[r2SCAN+rVV10] Si(110) with a single hydrogen atom chemisorbed on each first-layer silicon atom, etch step (*Si)(*SiH)2SiH + Br(g) → (*Si)(*SiH)2Si• + HBr(g) (Br• taking H), in-plane cell area of 1.25 nm² (remark: not checked against measurements): desorption energy of the gaseous product = 0.31 eV